Simulation summary

Q: What does binary-encounter-Bethe (BEB) theory on G0W0 levels//ωB97X-D3(BJ) give for gaseous TiF4(OH2) (name: aquatetrafluorotitanium) (remark: not checked against measurements)?
A: The total EI cross section (200 eV) is 9.45 Å², the total EI cross section (500 eV) is 6.26 Å² and the total EI cross section (1000 eV) is 3.99 Å².

Q: What does binary-encounter-Bethe (BEB) theory on G0W0 levels//ωB97X-D3(BJ) give for gaseous ZrCl4 (name: zirconium tetrachloride) (remark: not checked against measurements)?
A: The total EI cross section (200 eV) is 12.8 Å², the total EI cross section (500 eV) is 7.38 Å² and the total EI cross section (1000 eV) is 4.43 Å².

Q: What does binary-encounter-Bethe (BEB) theory on G0W0 levels//ωB97X-D3(BJ) give for gaseous TeF5 (name: tellurium pentafluoride) (remark: not checked against measurements)?
A: The total EI cross section (200 eV) is 8.49 Å², the total EI cross section (500 eV) is 5.62 Å² and the total EI cross section (1000 eV) is 3.58 Å².